With PET-OMat-S (machine-learned potential), we obtain for ZrTiAu8 [P4/m, tetragonal] (remark: without LO-TO splitting) a highest zone-center phonon frequency of 183 cm-1.
Calculations on ZrSi [Fm-3m, cubic] with PET-OMAD-S (machine-learned potential) yield an energy relative to the Cmcm structure of 286.6 meV/atom.